DFT results

r²SCAN gives Fe13Co3 (space group P4/mmm) a density of electronic states g(E) within roughly 0.4 eV on either side of the Fermi level of 0.493 states/eV per atom, an electron spin polarization in an energy window around E_F of -46.41 % and a highest spin moment of any atom of 2.770 Bohr magnetons.
GGA-PBEsol predicts that rock-salt InN (space group Fm-3m) (remark: doubtful) has an average nearest-neighbor distance ⟨d_NN⟩ of 2.320 Å and an avg. NN distance at the In site (6 neighbors) of 2.320 Å.
HSE06@PBE predicts that Ga4TeSeS2 (space group P3m1) has a calculated VBM–CBM gap of 0.85 eV.
GGA-PBEsol gives trigonal In2Al4PAs5 (space group P3m1) an a-axis length of 3.777 Å, a unit-cell parameter c of 18.74 Å, a theoretical density of 5.332 g/cm³, an average nearest-neighbor distance ⟨d_NN⟩ of 2.657 Å, a minimum first-shell distance around Al of 2.580 Å and a largest Al–ligand distance in the first coordination shell of 3.242 Å.
PET-OMat-S (machine-learned potential) gives cubic WMn (space group Pm-3m) (remark: not the ground state) a formation energy from the elements of 0.09 eV atom⁻¹.
r²SCAN gives trigonal GaAlAs2 (space group P-3m1) (remark: without LO-TO splitting) a highest Γ-point phonon frequency of 285 cm⁻¹.
SevenNet-0 (machine-learned potential) predicts that Ge3Si13 (space group Cm) (-2% uniaxial strain along [100]) has a strain energy E_s of 3.155 meV per atom and an axial stress under uniaxial loading (tensile positive) of -2.402 GPa.
r²SCAN predicts that monoclinic Sc4Y3N7 (space group Cm) (remark: doubtful: it includes the strain energy of another functional's geometry) has a formation energy from the elements of -2.07 eV atom⁻¹.
GGA-PBEsol predicts that orthorhombic BaTiTe2H2 (space group Pmm2) has a volume of 19.3 A^3/atom.
PBE+D3(BJ) predicts that monoclinic Ta2SnS6 (space group C2/m) has a formation energy from the elements of -0.88 eV atom⁻¹.
GGA-PBEsol predicts that orthorhombic TiMoSi2 (space group Pmm2) has a formation energy from the elements of -0.47 eV atom⁻¹.
PET-OMAD-S (machine-learned potential) gives cubic LaPb3 (space group Pm-3m) (fixed LaSn3 cell) a G_VRH of 10.99 GPa, a Young's modulus (Voigt–Reuss–Hill average) of 31.46 GPa, a second-order elastic constant C11 of 77.45 GPa, a second-order elastic constant C12 of 76.31 GPa, a second-order elastic constant C44 of 33.93 GPa and an isotropic Poisson ratio (VRH) of 0.432.